First-principles data

amorphous HfO2 with 6.7 OH per nm², reaction O-H* + O-HfCl3* → (O)2HfCl2* + HCl (later ligand exchange; following O-H* + HfCl4 → O-HfCl3* + HCl; the grafted Hf is bonded to one O and one OH of the surface), 1.19 nm² cell
functional: RPBE//r2SCAN+rVV10
remark: not checked against measurements; one patch of a glass that a learned potential made
reaction energy (to the separated products, at the best site found): 0.89 eV

AlH(CH2CHCH2)* → Al(CH2CHCH2)* + H* on the Al-terminated NiAl(100) surface
functional: RPBE//rev-vdW-DF2
remark: this method puts whole depositions too far uphill
reaction energy (each species adsorbed separately): -0.12 eV

hexagonal La2O3 (P-3m1), Al on La's site next to a vacancy of O, charge 0, on the O site with 4 La at 2.37 to 2.45 Å, atom: O with 5 La at 2.38 to 2.87 Å, 3.4 Å from the defect
functional: r²SCAN
Bader charge of O (ground state): -1.41 e
change in the Bader charge of O (from the perfect crystal): 0.03 e

amorphous In-Zn oxide (In:Zn = 2:1), O atom (bonded to 4 Zn at 1.94 to 2.01 Å), defect-free, quenched sample 3
functional: r²SCAN
remark: such values missed their lab check; a learned potential made the glass
quadrupole coupling C_Q of ¹⁷O: -2.07 MHz
field-gradient asymmetry η: 0.79

a-InGaO (In:Ga = 2:1), In atom (neighbours O at 2.02, 2.03, 2.10 and 2.10 Å; nearest metal Ga at 3.14 Å; 2.27 Å from the defect) at an O vacancy (charge +2; the missing O was bonded to 3 In and 1 Ga; nearest metals In at 2.3 Å, Ga at 2.4 Å, In at 2.5 Å, In at 3.2 Å and Ga at 3.5 Å)
functional: HSE06 on r2SCAN geometries
remark: such values missed their lab check, which had only other elements; a learned potential made the glass
quadrupole coupling C_Q of ¹¹⁵In: 342 MHz
field-gradient asymmetry η: 0.46

adsorbate-free InAs(110), etch step *InCl + HCl(g) → *InCl-Cl + H (on 1 As), where Cl is shared with In (HCl splitting its H-Cl bond; once the site has reacted with 1 HCl), simulation cell of 1.57 nm²
functional: r2SCAN+rVV10
remark: not checked against measurements
adsorption energy before reaction (negative if bound): -0.75 eV
reaction energy (from the separated reactants to the product): -0.47 eV

InGaZnO4 quenched into the amorphous state at 3 K ps⁻¹, In atom (bonded to 6 O; 3.87 Å from the defect) at an O vacancy with one H 2.3 Å away (charge -1; as H on metal; the missing O was bonded to 2 In and 1 Ga; the metals nearest to the vacant site are Ga at 1.4 Å, In at 1.8 Å, In at 2.2 Å, Ga at 3.3 Å and Zn at 3.5 Å)
functional: r²SCAN
remark: not checked against measurements; a learned potential made the glass; metals trap two of the electrons, and in HSE06 such forms are almost never as stable as charge +1; without the cell's charged background, about 0.2 eV higher per unit of positive charge; with the core hole its sign may differ
initial-state In 1s binding-energy shift (relative to its element's mean in the defect-free film): 0.17 eV
initial-state In 1s binding-energy shift (relative to the same atom without the defect): -0.08 eV

4H-SiC (P63mc), P on Si's site next to vanadium (V, which isn't a vacancy) on Si's site, 4H polytype, charge 0, spin 1, on the quasi-cubic site of Si and the quasi-cubic site of Si, about C1 symmetry, nucleus: Si with 4 C at 1.83 to 1.93 Å, 3.08 Å from the atom with the most spin
functional: HSE
remark: the isotropic part lacks core polarization
principal ²⁹Si hyperfine value (smallest in size): -15.9 MHz
principal ²⁹Si hyperfine value (middle in size): -16.1 MHz
principal ²⁹Si hyperfine value (largest in size): -18.3 MHz

bare C54-TiSi2(001), S atom (bonded to C, and to Si and Ti of the surface) of intact adsorbed COS, coverage 0.64 per nm²
functional: PBEsol ΔSCF on r2SCAN+rVV10 geometries
remark: its lab check passed, but had no case like this; the thin slab distorts; the surface is metastable, as it has a lower form; partly dissociated, with a bond stretched by over 18%
core-level S 2p3/2 binding energy (from the Fermi level, calibrated to one measured line): 162.32 eV

TiSi2O6 with an amorphous structure, one Kr atom, at one cell's bottleneck, in a ring of 2 Ti, 4 Si and 6 O atoms, centred 2.2 Å from the nearest atom of the undisturbed glass, closest contact Kr to O 2.73 Å
functional: r2SCAN+rVV10
remark: not checked against measurements; a learned potential made the glass; bonds of the glass change
barrier to permeation (highest point of the easiest path through the glass, relative to the free gas): 1.70 eV
barrier to diffusion (highest point of the easiest path through the glass, relative to the lowest site): 1.98 eV
zero-point correction to the barrier to permeation: 0.02 eV

α-cristobalite SiO2(101) with 4.9 single silanols per nm², band of the O-H stretch of weakly hydrogen-bonded OH bonded to Hf (one mode per cell) at the reacting site after the step O-Hf(C5H5)(NMe2)(OH)* + H2O → O-Hf(C5H5)(OH)2* + HNMe2 (earlier: HfCp(NMe2)3 binds at O-H and loses NMe2 as HNMe2, then H2O replaces the grafted group's NMe2 with OH, releasing HNMe2), 1.6 nm² cell
functional: rev-vdW-DF2
remark: the product may have lower forms
mean length of the stretching bonds: 0.979 Å

a single Cr adatom on Au(111)
functional: transition-state theory on PBEsol with r2SCAN+rVV10's prefactor
remark: the same calculation in r2SCAN+rVV10 missed its lab check on barriers; only a scale, as the barrier is under 3 kT
rate per path of hopping in the easiest direction (25 °C): 1.1e+11 s⁻¹
rate per path of hopping in the easiest direction (100 °C): 2e+11 s⁻¹
rate per path of hopping in the easiest direction (250 °C): 4e+11 s⁻¹
rate per path of hopping in the easiest direction (400 °C): 5.8e+11 s⁻¹

gas-phase PF3⁺ formation via e⁻ + Fe(CO)4(PF3) → Fe(CO)4 + PF3⁺ + 2e⁻
functional: ωB97M-V//ωB97X-D3(BJ)
remark: not checked against measurements; the double hybrid and the other functionals disagree; a ground state's spin is unsure
thermochemical threshold energy at 0 K: 12.81 eV

beta-Si3N4 (P63/m, no. 176), vacant N site next to N-site C, N sites with 3 Si ligands, mean bond length 1.73 Å, and 3 Si ligands, mean bond length 1.74 Å, net spin moment 0 μB when the charge is 0 and 1 μB when it is -1
functional: HSE
transition level above valence band (0/-1): 3.52 eV
transition level below conduction band (0/-1): 2.25 eV

aqueous cleavage of the Ga-O bond of Ga(OH)2(H2O)-OSn(OH)3 (a cluster model of an oxide of In, Ga, Zn or Sn, such as IGZO or ITO) by H2O2 (keeping its O-O bond), 3 additional explicit H₂O, etchant at 1 mol L⁻¹, path starting with binding of the new group at the metal center
functional: LC-ωPBE-D3(BJ)/SMD//B3LYP-D4
remark: this method missed its lab check; includes the metal's uptake of water; the metal may hold too few waters; forms with a further bridge, which can be much lower, were left out
Gibbs energy of the reactant complex relative to the separated reactants (25 °C): -58.7 kJ/mol
Gibbs energy of the first transition state relative to the separated reactants (Ga-O forms and H transfer, 25 °C): -36.8 kJ/mol
Gibbs energy of the second transition state relative to the separated reactants (Ga-O breaks, 25 °C): -13.6 kJ/mol
Gibbs energy of the product complex relative to the separated reactants (25 °C): -38.8 kJ/mol

TaC (Fm-3m), in shear on (110) along [1-10], other stresses relaxed
functional: r²SCAN
stiffness of the softest long-wavelength acoustic wave (at 7% shear strain): 155.2 GPa

reaction Ru(CO)5* → Ru(CO)4* + CO* on Al-terminated RuAl(100) whose surface already holds 6.2 CH3 per nm², in-plane cell area 1.61 nm²
functional: RPBE//rev-vdW-DF2
energy of the transition state relative to the gas-phase reactant: 3.09 eV
energy of the transition state less that on the clean surface, both relative to the gas: 3.74 eV

amorphous mixed oxide of indium, gallium and zinc in the atomic proportions 2:1:2, O atom (of those within 4 Å) whose 1s level changes most at interstitial H (charge -1)
functional: HSE06 ΔSCF on r2SCAN geometries
remark: not checked against measurements; a learned potential made the glass; some sites aren't minima in HSE06; some sites include a lasting rearrangement of the glass; most sites probably have a lower form
scatter (1σ) of the core-level O 1s binding-energy shift (over 28 sites): 0.43 eV

surface reaction SiCl3F_ads → SiCl2F_ads + Cl_ads on NiSi(010) terminated by both Ni and Si atoms (axis convention b < a < c)
functional: harmonic transition-state theory on r2SCAN+rVV10//rev-vdW-DF2
remark: the same calculation in rev-vdW-DF2 missed its lab check on barriers
log10 of the forward rate constant in s⁻¹ (200 °C): 5.6
log10 of the forward rate constant in s⁻¹ (300 °C): 6.8
log10 of the forward rate constant in s⁻¹ (400 °C): 7.5
log10 of the backward rate constant in s⁻¹ (300 °C, per site at unit coverages): -4.9
log10 of the reaction probability per collision from the gas (300 °C): -5.9

ZrBaO3 (Pm-3m, no. 221), cubic perovskite, uniaxial tensile stress along [100], all other stress components zero
functional: r²SCAN
remark: not checked against measurements; in r2SCAN an instability sets in before the peak
engineering tensile strain at the peak stress: 22.5 %

amorphous mixed oxide of indium, gallium and zinc in the atomic proportions 1:2:1, O atom (bonded to 1 In, 2 Ga and 1 Zn; 3.58 Å from the defect) at interstitial H (charge -1; as H on metal; nearest metals Ga at 1.6 Å, In at 2.1 Å, Zn at 2.9 Å, Zn at 3.4 Å and Zn at 3.4 Å)
functional: r²SCAN
remark: not checked against measurements; a learned potential made the glass; usually not the lowest form at this charge; includes a lasting rearrangement of the glass; without the cell's charged background, about 0.2 eV higher per unit of positive charge; with the core hole its sign may differ
initial-state O 1s binding-energy shift (relative to its element's mean in the defect-free film): 0.04 eV
initial-state O 1s binding-energy shift (relative to the same atom without the defect): -0.35 eV

diamond (Fd-3m structure) in which silicon substitutes for 3.12% of the carbon atoms (5.5×10²¹ impurities per cubic centimeter), neutral dopants on a regular lattice, r2SCAN cell of the dopant-free crystal, SOC off
functional: LAK on r2SCAN geometries
remark: not checked against measurements
theoretical band gap of the undoped host: 4.751 eV
theoretical gap between the doped cell's filled and empty bands (at the sampled k-points): 4.430 eV

MgZnO2 (Pmc21) with Nb on 3.12% of the Mg sites (6.6×10²⁰ cm⁻³), ordered alloy, periodic array of neutral dopants, at the undoped r2SCAN lattice, no spin-orbit coupling
functional: LAK on r2SCAN geometries
remark: not checked against measurements
shift of the valence band edge on doping (aligned at the host's cores): -0.014 eV
spectral weight kept by the valence band edge: 93 %
share of the valence band edge on Nb: 0.0 %
spin splitting of the valence band edge (minority minus majority): 0.002 eV
shift of the conduction band edge on doping (aligned at the host's cores): -0.030 eV
spectral weight kept by the conduction band edge: 98 %

GeO2 with an amorphous structure, reaction Ge-O + CH3OH → Ge-OCH3 + H-O of one molecule with one Ge-O bond, attack on Ge bonded to 4 O, cleaving one typical 1.76 Å bond to O that bridges 2 Ge at 126°
functional: PBE0-D3(BJ) on r2SCAN+rVV10 geometries
remark: barely checked against measurements; a learned potential made the glass; probably about 0.2 eV too low, to judge by coupled cluster on molecules; the attacked bond doesn't fully break
transition-state energy (relative to the free gas and the empty glass): 1.07 eV
activation barrier (from the molecule's lowest state beside the bond): 1.58 eV

the aqueous half-reaction [Cu(C6H8N3O2)(H2O)4]⁺ + e⁻ ⇌ [Cu(C6H8N3O2)(H2O)] + 3 H2O, ligand, in any protonation state: L-histidinate
functional: ωB97M-V/SMD//B3LYP-D4 with no outer waters and a literature proton hydration energy
remark: this method missed its lab check; the method's mean absolute error on like measurements is 0.49 V
standard reduction potential vs SHE: 0.32 V

single Pb atom adsorbed on Si(111) with a monolayer of H (one atop each top-layer Si atom)
functional: r2SCAN+rVV10
remark: this method missed its lab check on barriers; the search for paths was incomplete; it has partly or wholly broken a bond of the surface; assumes that the spin changes freely along the path
hopping diffusion barrier in the easiest direction: 0.622 eV

MgO/ZnO superlattice (rock salt, (001) orientation), alternating 2 and 2 cation layers, zero stress, space group P4/nmm, pseudocubic axes with a ≤ b
functional: GGA-PBEsol
remark: not checked against measurements
lattice constant a: 4.244 Å
lattice constant b: 4.244 Å
lattice constant c: 4.235 Å
volume per formula unit: 19.07 Å³

SnO2(110) (rutile, P4_2/mnm, clean surface), etch step *OH + *OH → *O + H2O(g) (H2O forming from OH and a neighbouring OH; once the site has reacted with 2 HBr), simulation cell of 1.29 nm²
functional: HSE06-D3(BJ)//r2SCAN+rVV10
remark: not checked against measurements; sensitive to the slab's thickness; the initial surface may have a lower form
reaction energy (to the separated products): 2.45 eV
reaction energy (to the adsorbed products, before desorption): 1.69 eV

a-GaZnO (Ga:Zn = 2:1), O atom (bonded to 1 Ga and 2 Zn; 2.98 Å from the defect) at interstitial H (charge -1; as H on metal; nearest metals Ga at 1.6 Å, Zn at 1.8 Å, Zn at 3.0 Å, Ga at 3.4 Å and Ga at 3.4 Å)
functional: r²SCAN
remark: such values missed their lab check; a learned potential made the glass; usually not the lowest form at this charge
quadrupole coupling C_Q of ¹⁷O: 5.34 MHz
field-gradient asymmetry η: 0.47

H_i in a-In-Al-O (In:Al = 2:1), sample of 12 electron-trapping sites, Fermi energy at the conduction band edge
functional: HISS
remark: a learned potential made the glass; not checked against measurements
share of sites whose stable charge is +1: 75 %
share of sites whose stable charge is -1: 25 %

wurtzite GaN, Ga-site Sc next to N-site F, energetically preferred configuration in each charge state
functional: DD-r2SCAN
remark: not checked against measurements
relaxation volume (charge 0): 9.5 Å³
slope of the formation energy with tensile biaxial strain in the (001) plane (charge 0): -135 meV/%
slope of the formation energy with tensile strain under uniaxial stress along [100] (charge 0, minimum over orientations): -56 meV/%
slope of the formation energy with tensile strain under uniaxial stress along [100] (charge 0, maximum over orientations): -40 meV/%

3R-MoS2, Mo-site Au
functional: DD-RSH-CAM
remark: a charge may not be stable
zero phonon line (hole capture at charge -2): 1.11 eV
relaxation energy (hole capture at charge -2): 0.05 eV
emission peak if radiative (hole capture at charge -2): 1.06 eV
emission width at 300 K (hole capture at charge -2): 0.12 eV